Calculated properties

## Hf3Zr4TiN8 (Cm, #8), neutral N interstitial, calculated in a cell of 48 atoms
r2SCAN meta-GGA results
max. displacement of host atoms: 0.769 Å

## Ti3Ge (Pm-3n, #223), neutral Ti vacancy, 32-atom host supercell, Ge-rich regime
r2SCAN+SOC results
E_f: 0.78 eV

## CoSn2 (I4/mcm, #140)
r2SCAN meta-GGA results
density of states within about 0.2 eV of the Fermi energy: 0.450 states/eV per atom

## BaZnCr2O8 (R-3, #148), neutral O vacancy (2-fold site), calculated in a cell of 36 atoms
HSE06 hybrid DFT results
remark: doubtful: a label or description may not fit the structure that was computed
mean radial shift ⟨Δr⟩ of the defect's first neighbours (negative if inward): -0.353 Å